DFT results

| Compound | Space group | Method | Remark | Result |
|---|---|---|---|---|
| monoclinic Al5Cu2NiIr2 | Cm, No. 8 | MACE-MPA-0 (machine-learned potential) | - | modulus of rigidity (Hill average) 66.88 GPa; Young's modulus (Voigt–Reuss–Hill average) 170.9 GPa; Poisson's ratio (Voigt–Reuss–Hill average) 0.277; polycrystalline longitudinal elastic wave velocity vl 5.196 km s⁻¹; shear sound speed (polycrystalline) 2.884 km s⁻¹; Debye temperature derived from elastic moduli 391.6 K |
| tetragonal ZnIr2Mn | P4/mmm, No. 123 | MACE-MPA-0 (machine-learned potential) | not the ground state | modulus of rigidity (Hill average) 63.86 GPa; Young's modulus (Voigt–Reuss–Hill average) 172.5 GPa; elastic stiffness coefficient c11 337.9 GPa; elastic stiffness coefficient c12 46.90 GPa; elastic stiffness coefficient c13 189.3 GPa; elastic stiffness coefficient c33 213.7 GPa |
| monoclinic W2Hf2C3 | C2/m, No. 12 | MACE-MPA-0 (machine-learned potential) | - | modulus of rigidity (Hill average) 107.8 GPa; Young's modulus (Voigt–Reuss–Hill average) 278.6 GPa; Poisson's ratio (Voigt–Reuss–Hill average) 0.292; polycrystalline longitudinal elastic wave velocity vl 5.115 km s⁻¹; shear sound speed (polycrystalline) 2.770 km s⁻¹; Debye temperature derived from elastic moduli 392.9 K |
| tetragonal InRh6Ir | P4/mmm, No. 123 | PET-OMAD-S (machine-learned potential) | - | modulus of rigidity (Hill average) 131.2 GPa; Young's modulus (Voigt–Reuss–Hill average) 336.0 GPa; elastic stiffness coefficient c11 412.1 GPa; elastic stiffness coefficient c12 183.6 GPa; elastic stiffness coefficient c13 184.0 GPa; elastic stiffness coefficient c33 372.9 GPa |
| tetragonal Rb2GeBr4 | I4/mmm, No. 139 | PET-MAD-S 1.6 (machine-learned potential) | - | modulus of rigidity (Hill average) 7.98 GPa; Young's modulus (Voigt–Reuss–Hill average) 20.88 GPa; elastic stiffness coefficient c11 42.12 GPa; elastic stiffness coefficient c12 5.77 GPa; elastic stiffness coefficient c13 8.44 GPa; elastic stiffness coefficient c33 33.93 GPa |
| hexagonal NiCoBa2Sb2 | P-6m2, No. 187 | MACE-MPA-0 (machine-learned potential) | - | modulus of rigidity (Hill average) 19.41 GPa; Young's modulus (Voigt–Reuss–Hill average) 50.93 GPa; elastic stiffness coefficient c11 79.93 GPa; elastic stiffness coefficient c12 49.85 GPa; elastic stiffness coefficient c13 22.92 GPa; elastic stiffness coefficient c33 65.38 GPa |
| orthorhombic CoZr4 | Ibam, No. 72 | MACE-MPA-0 (machine-learned potential) | - | modulus of rigidity (Hill average) 22.59 GPa; Young's modulus (Voigt–Reuss–Hill average) 62.94 GPa; Poisson's ratio (Voigt–Reuss–Hill average) 0.393; polycrystalline longitudinal elastic wave velocity vl 4.322 km s⁻¹; shear sound speed (polycrystalline) 1.815 km s⁻¹; Debye temperature derived from elastic moduli 223.2 K |
| monoclinic In3Al5Cu4Ru2 | C2, No. 5 | PET-OMat-S (machine-learned potential) | - | modulus of rigidity (Hill average) 40.88 GPa; Young's modulus (Voigt–Reuss–Hill average) 108.4 GPa; Poisson's ratio (Voigt–Reuss–Hill average) 0.326; polycrystalline longitudinal elastic wave velocity vl 4.862 km s⁻¹; shear sound speed (polycrystalline) 2.468 km s⁻¹; Debye temperature derived from elastic moduli 323.3 K |